DFT results

monoclinic CaThI6 (C2/m), two-dimensional structure, 1-layer slab; rVV10; E_f: -1.62 eV/atom
monoclinic Hf3TiS3Se5 (Pm), two-dimensional structure, 2-layer slab; r2SCAN+rVV10; energy of cleavage: 0.33 J m⁻²
orthorhombic ZrCoZn4 (Pmma); HSE; B_0: 112 GPa
monoclinic InGa3Te2Se2 (Cm), two-dimensional structure, 1-layer slab; DFT-LDA (remark: doubtful); conduction band minimum below the vacuum level: 4.69 eV
cubic Fr2RbLuF6(110) surface (Fm-3m), 13.6 Å thick film; HISS; theoretical energy band gap: 7.80 eV
orthorhombic Ge3Si3C4 (Imm2), P at the Ge position (P(Ge)) (site 1 of 3), 1/15 substitution; HSE; mean density of states in a window of roughly ±0.4 eV centred on E_F: 0.109 states/eV per atom
hexagonal Ca2Zn3Al(10-10) surface (P63/mmc), 4.8 Å thick film; HSE; theoretical energy band gap: 0.00 eV
monoclinic InGa2Al5As8 (Cm); evGW0@r2SCAN; theoretical widest band gap in the vicinity of the Fermi level: 1.801 eV; theoretical energy gap between occupied and unoccupied states: 1.801 eV
In4GaN5 (Imm2), (100) surface, 5.2 Å film; r²SCAN; surface energy σ: 1.60 J m⁻²
rhombohedral RbICl6 (R-3m); DFT-LDA; V/N: 26.7 Å3/atom
tetragonal Mg3HfNi4 (P4/mmm), neutral Mg vacancy defect (Vac(Mg)) (next to 1 Hf, 5 Mg and 8 Ni), 32-atom simulation cell; r2SCAN+SOC; mean density of states in a window of roughly ±0.4 eV centred on E_F: 0.585 states/eV per atom
monoclinic Ti3Pt5Ag4 (Cm); EAM (force field); V/N: 16.0 Å3/atom